Simulation summary

[HSE06-D3(BJ)//r2SCAN+rVV10 with a ωB97M-V cluster correction] (101) surface of α-cristobalite SiO2 with a single-silanol density of 4.9 nm⁻², etch step (*O)3SiBr + H2O(g) → (*O)2SiBr(OH) + *OH (H2O breaking the Si-O back bond), 1.63 nm² cell (remark: r2SCAN+rVV10 missed its lab check on barriers; a lower path may exist): activation barrier relative to the adsorbed reactants = 1.95 eV, barrier height relative to the separated reactants = 1.35 eV, E_a,rev = 0.28 eV